DFT results

## PbO2 (lead(IV) oxide) [C2/m, #12]
HSE06 + SOC results
undoped Seebeck coefficient (best conducting, 600 K): -548 μV/K
undoped Seebeck coefficient (best conducting, 900 K): -362 μV/K
undoped Seebeck coefficient (second, 600 K): -500 μV/K
undoped Seebeck coefficient (second, 900 K): -339 μV/K
undoped Seebeck coefficient (third, 600 K): -560 μV/K
undoped Seebeck coefficient (third, 900 K): -369 μV/K

## Zr3CoIr intermetallic [C2/m, #12]
r2SCAN results
mean spins by Hirshfeld partitioning (Co): 0.49 μB

## Ag2In2GeO6 [C2/m, #12]
r2SCAN results
rms displacement along one axis at 0 K (Ag): 0.047 Å
rms displacement along one axis at 0 K (In): 0.035 Å
rms displacement along one axis at 0 K (Ge): 0.035 Å
rms displacement along one axis at 0 K (O): 0.053 Å

## MnPS3 [C2/m]
r²SCAN + SOC results
magnetic anisotropy constant: 0.0032 MJ/m³
magnetic anisotropy energy: 0.0020 meV per magnetic atom

## amorphous WO3, Mn on W's site, mean over sites
HSE06 results
remark: this method missed its lab check; a learned potential made the glass
vertical level above valence band (charge -2 to -1): 0.41 eV
vertical level below conduction band (charge -2 to -1): 3.44 eV
vertical level above valence band (charge -3 to -2): 1.00 eV
vertical level below conduction band (charge -3 to -2): 2.80 eV
vertical level above valence band (charge -4 to -3): 1.52 eV
vertical level below conduction band (charge -4 to -3): 2.22 eV

## TiSi2O6 [C2/c, #15], aluminum incorporated on the titanium sublattice (AlTi), in the growth that favours it most
r²SCAN with HSE06 band edges results
formation energy with Fermi level in mid gap: 0.90 eV

## BaIr2Ga2 intermetallic [Fddd, #70]
r2SCAN results
quadrupole coupling size (Ir): 614 MHz
highest NQR line (Ir): 307 MHz

## Ni15CuSn4 [P4/mmm]
r²SCAN + SOC results
magnetic anisotropy constant: 0.090 MJ/m³
magnetic anisotropy energy: 0.028 meV per magnetic atom